Calculated properties

Calculations on wolframite-type NiMoO<sub>4</sub> [#13] with r2SCAN+rVV10 yield a bulk modulus of 174 GPa.
With r²SCAN, we obtain for V3Tc2Al [Cmmm] a bulk modulus of 198 GPa.
Calculations on La<sub>2</sub>Mo<sub>3</sub>O<sub>12</sub> [#113] with r²SCAN yield a bulk modulus of 52 GPa.
Calculations on Y<sub>2</sub>Ge<sub>2</sub>O<sub>7</sub> [#92] with r²SCAN yield a bulk modulus of 147 GPa.
With r2SCAN+rVV10, we obtain for Co<sub>2</sub>GeSe [#31] a bulk modulus of 123 GPa.
Calculations on K<sub>2</sub>Na<sub>2</sub>GaVN<sub>4</sub> [#14] with r²SCAN yield a bulk modulus of 60 GPa.
With r2SCAN+rVV10, we obtain for MgHg2Cd8TcS12 [P1] a bulk modulus of 62 GPa.
With r²SCAN, we obtain for Co<sub>2</sub>VGe [#225] a bulk modulus of 222 GPa.
With r²SCAN, we obtain for RbScZr2O6 [P-31m] a bulk modulus of 56 GPa.
Calculations on Co<sub>3</sub>Zn<sub>2</sub> [#92] with r²SCAN yield a bulk modulus of 160 GPa.
With r²SCAN, we obtain for CsKCa<sub>6</sub>Si<sub>2</sub>As<sub>2</sub> [#160] a bulk modulus of 21 GPa.
With r2SCAN+rVV10, we obtain for PrC12Br2 [No. 71] a bulk modulus of 104 GPa.
With r2SCAN+U, we obtain for Ca2NiV2O9 [P-1] a bulk modulus of 78 GPa.
With r²SCAN, we obtain for Pb<sub>15</sub>Zr<sub>16</sub>O<sub>45</sub>(TeO<sub>3</sub>) [#1] a bulk modulus of 94 GPa.
With r²SCAN, we obtain for Ca<sub>2</sub>YAu<sub>3</sub> [#65] a bulk modulus of 66 GPa.
Calculations on BaSrNiCu<sub>2</sub> [#63] with r²SCAN yield a bulk modulus of 18 GPa.